{"compound": "Cu_Mo substitution at the coincidence-site-lattice interface between tetragonal MoSi2(110) and β-Si3N4(0001)", "system": "most stable site, solute coverage 1 atom per 0.53 nm², 3:1 coincidence cell, 29.9° rotation, Si3N4 strained 3.1% and 2.8%", "method": "r2SCAN", "remark": "an idealized interface, with no sites tried inside the Si3N4", "r_min(Cu–Si) measured from the solute [angstrom]": 2.50, "r_min(Cu–Mo) measured from the solute [angstrom]": 3.10, "r_min(Cu–N) measured from the solute [angstrom]": 3.33, "Bader partial charge of the Cu impurity atom [e]": -0.25, "volume of the Voronoi polyhedron around the Cu solute [Å3]": 15.2}